substitutional Al on the W site in the W(110)/amorphous Al2O3/W(110) stack with 6.2 extra O atoms per nm², outermost electrode layer at interface 1, site coordinated by 2 O + 6 W, 8.8×10¹³ cm⁻² | r2SCAN (remark: one site in one model) | shortest bond length of the Al atom, to O: 1.95 Å | qB(Al), the net Bader charge: 1.71 e
Al on Ta's site in a stack of amorphous HfO2 between TaN(001) electrodes, in the electrode's outer plane at interface 1, at a site bonded to 5 N + 1 O, 8.0×10¹³ per cm² | r2SCAN (remark: one site in one model) | shortest bond length of the Al atom, to O: 1.82 Å | qB(Al), the net Bader charge: 2.50 e
Al replacing Ti in the TiN(001)/m-HfO2(010)/TiN(001) stack with 3.7 additional O per square nanometre, outermost electrode layer at interface 1, site coordinated by 5 N + 1 O, 9.4×10¹³ cm⁻² | r2SCAN (remark: one site in one model) | shortest bond length of the Al atom, to O: 1.84 Å | qB(Al), the net Bader charge: 2.54 e